First-principles data

| Compound | Space group | Case | Functional | Remark | Result |
|---|---|---|---|---|---|
| cubic AlAgZn2 | F-43m | - | SCAN | - | average DOS within approximately ±0.2 eV of the Fermi level 0.345 states/eV per atom; Fermi velocity averaged over the Fermi surface 11.70 10⁵ m/s |
| hexagonal WVS2Se2 | P-6m2 | - | optB88-vdW | - | average DOS within approximately ±0.2 eV of the Fermi level 0.438 states/eV per atom; DOS spin polarization near EF -43.51 %; largest atomic spin magnetic moment 0.662 Bohr magnetons |
| trigonal Pt6GeSi2 | P31m | (0001) in-plane biaxial strain of +1.5% | PBEsol | doubtful: the cell's symmetry or starting geometry may have kept it from a lower structure | average DOS within approximately ±0.2 eV of the Fermi level 0.182 states/eV per atom; strain-induced change in total energy 2.638 meV/atom; avg. in-plane stress (+ = tension) 2.319 GPa |
| trigonal MoTiCN | P3m1 | - | r²SCAN | - | average DOS within approximately ±0.2 eV of the Fermi level 0.842 states/eV per atom; Fermi velocity averaged over the Fermi surface 2.673 10⁵ m/s |
| tetragonal Al7SrCaGe | P4mm | same cell size and shape as BaSrAl7Ge | PBE | doubtful | average DOS within approximately ±0.2 eV of the Fermi level 0.321 states/eV per atom |
| InBi | Fm-3m | - | SCAN | - | average DOS within approximately ±0.2 eV of the Fermi level 0.616 states/eV per atom; Fermi velocity averaged over the Fermi surface 11.07 10⁵ m/s |
| TiNbMo2 | Imm2 | -1.5% biaxial strain in the (001) plane | PBE | - | average DOS within approximately ±0.2 eV of the Fermi level 0.802 states/eV per atom; strain-induced change in total energy 6.821 meV/atom; avg. in-plane stress (+ = tension) -4.718 GPa |
| rhombohedral ordered EuS0.5Te0.5 | R-3m | - | PBEsol | doubtful | average DOS within approximately ±0.2 eV of the Fermi level 0.759 states/eV per atom; DOS spin polarization near EF 83.11 % |
| trigonal VAsBr | P3m1 | under uniaxial strain of +1% in the [1-100] direction | optB88-vdW | - | average DOS within approximately ±0.2 eV of the Fermi level 0.710 states/eV per atom; Fermi velocity averaged over the Fermi surface 1.953 10⁵ m/s; DOS spin polarization near EF 32.84 %; largest atomic spin magnetic moment 0.784 Bohr magnetons |
| GaTa | Cmmm | - | LDA | - | average DOS within approximately ±0.2 eV of the Fermi level 0.378 states/eV per atom; Fermi velocity averaged over the Fermi surface 5.831 10⁵ m/s |
| cubic HfH2 | Fm-3m | same cell size and shape as TiH2 | WC | - | average DOS within approximately ±0.2 eV of the Fermi level 0.346 states/eV per atom; Fermi velocity averaged over the Fermi surface 3.233 10⁵ m/s |
| cubic Au5Ca | F-43m | -3% biaxial (111) strain at constant perpendicular cell length | r²SCAN | - | average DOS within approximately ±0.2 eV of the Fermi level 0.315 states/eV per atom |
| cubic ordered Mo3Ga0.5Al0.5 | Pm-3 | - | r²SCAN | - | average DOS within approximately ±0.2 eV of the Fermi level 0.420 states/eV per atom |
| trigonal InAgP2C2 | P-3m1 | pressurized to 3 GPa | PBE | - | average DOS within approximately ±0.2 eV of the Fermi level 0.202 states/eV per atom |
| hexagonal ReNbS4 | P-6m2 | - | LDA | - | average DOS within approximately ±0.2 eV of the Fermi level 0.717 states/eV per atom; largest atomic spin magnetic moment 0.000 Bohr magnetons |
| hexagonal CuIr | P-6m2 | (0001) in-plane biaxial strain of +1.5% | PBEsol | - | average DOS within approximately ±0.2 eV of the Fermi level 1.263 states/eV per atom; Fermi velocity averaged over the Fermi surface 2.829 10⁵ m/s; strain-induced change in total energy 9.852 meV/atom; avg. in-plane stress (+ = tension) 7.752 GPa |
| orthorhombic Al4CuNiIr2 | Cmmm | under uniaxial strain of -1.2% in the [010] direction | PBE | - | average DOS within approximately ±0.2 eV of the Fermi level 0.308 states/eV per atom; strain-induced change in total energy 0.665 meV/atom; longitudinal stress in uniaxial tension (+) or compression (−) -1.401 GPa |
| monoclinic W3Ti | P2/m | - | LDA | - | average DOS within approximately ±0.2 eV of the Fermi level 0.845 states/eV per atom |
| tetragonal In2SnS2Te2 | I-4m2 | same cell size and shape as SnBi2S2Te2 | LDA | - | average DOS within approximately ±0.2 eV of the Fermi level 0.315 states/eV per atom |
| cubic Co4TiNb | F-43m | - | PBE | - | average DOS within approximately ±0.2 eV of the Fermi level 1.467 states/eV per atom; DOS spin polarization near EF -2.81 %; largest atomic spin magnetic moment 0.209 Bohr magnetons |
| tetragonal NiFeMn2 | P4mm | - | revPBE | doubtful | average DOS within approximately ±0.2 eV of the Fermi level 1.074 states/eV per atom; Fermi velocity averaged over the Fermi surface 3.081 10⁵ m/s; DOS spin polarization near EF 19.79 %; largest atomic spin magnetic moment 1.895 Bohr magnetons |
| hexagonal Al3Cu3Ni2 | P-6m2 | - | PBEsol | - | average DOS within approximately ±0.2 eV of the Fermi level 0.480 states/eV per atom |
| ZrWSi2 | P-6m2 | - | WC | - | average DOS within approximately ±0.2 eV of the Fermi level 0.775 states/eV per atom; Fermi velocity averaged over the Fermi surface 3.957 10⁵ m/s |
| 1T-TiSe2 | - | +1.6% biaxial (0001) strain at constant perpendicular cell length | PBEsol | - | average DOS within approximately ±0.2 eV of the Fermi level 0.303 states/eV per atom; Fermi velocity averaged over the Fermi surface 3.583 10⁵ m/s |